(101)-oriented alpha-cristobalite SiO2 with 4.9 Q3 Si-OH surface sites per nm², band of the bend of OH bonded to Si (mixed with the Si-O stretch of O bonded to Hf and Si; one mode per cell) at the reacting site after the step O-Hf(OMe)3* → O-HfH(OMe)2* + H2C=O (earlier: Hf(OMe)4 monomer binds at O-H and loses OMe as MeOH), computational cell 1.6 nm² in area by DFT (PBEsol) (remark: not checked against measurements; another conformer than in r2SCAN+rVV10; the product may have lower forms) -> IR band intensity per simulation cell (electric field along the surface normal) 120 km/mol
otherwise hydrogen-terminated Si(110) surface, band of the Si-H stretch of SiH bonded to three Si (2 modes per cell) beside the reacting site before the step PH3(g) → PH2* + H* (at two bonded surface atoms (bare Ge and bare Ge)), computational cell 1.3 nm² in area by r2SCAN+rVV10 (remark: not checked against measurements) -> IR band intensity per simulation cell (electric field along the surface normal) 26 km/mol
β-Si3N4(0001) with NH2 and NH coverages of 6.0 and 6.0 nm⁻², band of the Si-N stretch of NH2 bonded to Hf and Si (mixed with the motion of the slab's own bonds; 5 modes per cell) at the reacting site before the step N-HfCl3* + NH3 → N-HfCl2(NH2)* + HCl (earlier: HfCl4 binds at N-H and loses Cl as HCl), computational cell 1.5 nm² in area by DFT (PBEsol) (remark: not checked against measurements) -> IR band intensity per simulation cell (electric field along the surface normal) 120 km/mol
HfO2(-111) (monoclinic, hydroxylated, terminal OH 2.3/nm², bridging OH 2.3/nm²), band of the symmetric C-H stretch of CH2 bonded to C and Si (one mode per cell) at the reacting site after the step O-H* + Si(nPr)Cl3 → O-Si(nPr)Cl2* + HCl, computational cell 1.3 nm² in area by DFT (PBEsol) (remark: not checked against measurements; the product may have lower forms) -> IR band intensity per simulation cell (electric field along the surface normal) 0.0 km/mol